First-principles data

| compound | symmetry | system | functional | remark | work function [eV] |
|---|---|---|---|---|---|
| FeTeS | Pmn2₁ | (100) face, 7.2 Å thick film | AM05 | doubtful | 4.71 |
| ZrPbPBr | Pmn2₁ | 2D slab, 1L | PBE+D3(BJ) | - | 4.22 |